{"formula": "L10 NiFe", "sg": "P4/mmm", "case": "-1.5% uniaxial strain along [001]", "xc": "LAK", "calculated bandgap energy [eV]": 0.00}
{"formula": "Bi1 Hf2 K1 O6", "sg": "P4/mmm", "xc": "HSE06@PBE", "calculated bandgap energy [eV]": 3.66}
{"formula": "In5P4Sb", "sg": "R3m", "case": "-1% biaxial strain in the (11-20) plane", "xc": "vdW-DF-cx", "calculated bandgap energy [eV]": 0.00}
{"formula": "Ge9 Si1", "sg": "I-4m2", "case": "+3.6% [001]/[100] shear strain", "xc": "HSE", "calculated bandgap energy [eV]": 0.48}